{"compound": "In2S2Se2Zn", "space_group": "P1, no. 1", "method": "r2SCAN+rVV10 and r2SCAN", "highest thickness-shear piezoelectric coupling K² [%]": 2.9, "maximum e31,f [C/m2]": 0.29, "energy-harvesting figure of merit FOM_max [GPa]": 0.97}
{"compound": "CaFeO12P3Sn", "space_group": "R3c, no. 161", "method": "r2SCAN+U and HSE06", "highest thickness-shear piezoelectric coupling K² [%]": 0.1, "maximum e31,f [C/m2]": 0.11, "energy-harvesting figure of merit FOM_max [GPa]": 0.18}
{"compound": "Ba2In2O5", "space_group": "I-42m, no. 121", "method": "r2SCAN meta-GGA", "highest thickness-shear piezoelectric coupling K² [%]": 13.8, "maximum e31,f [C/m2]": 1.17, "energy-harvesting figure of merit FOM_max [GPa]": 8.8}
{"compound": "CaFeO6Te", "space_group": "P312, no. 149", "method": "r2SCAN+U and PBEsol+U", "highest thickness-shear piezoelectric coupling K² [%]": 3.1, "maximum e31,f [C/m2]": 0.74, "energy-harvesting figure of merit FOM_max [GPa]": 3.7}
{"compound": "AsSbSr2Zn", "space_group": "Cmc21, no. 36", "method": "r2SCAN+rVV10 and r2SCAN", "highest thickness-shear piezoelectric coupling K² [%]": 9.0, "maximum e31,f [C/m2]": 0.83, "energy-harvesting figure of merit FOM_max [GPa]": 4.4}
{"compound": "Al2Ca4MgO14Si3", "space_group": "P1, no. 1", "method": "r2SCAN meta-GGA", "highest thickness-shear piezoelectric coupling K² [%]": 2.5, "maximum e31,f [C/m2]": 0.52, "energy-harvesting figure of merit FOM_max [GPa]": 2.7}
{"compound": "BO2SeY", "space_group": "Cmc21, no. 36", "method": "r2SCAN meta-GGA", "highest thickness-shear piezoelectric coupling K² [%]": 0.0, "maximum e31,f [C/m2]": 0.07, "energy-harvesting figure of merit FOM_max [GPa]": 0.1}
{"compound": "Cu2BeSnTe4", "space_group": "I-4", "method": "r2SCAN+rVV10 and r2SCAN", "highest thickness-shear piezoelectric coupling K² [%]": 0.1, "maximum e31,f [C/m2]": 0.10, "energy-harvesting figure of merit FOM_max [GPa]": 0.1}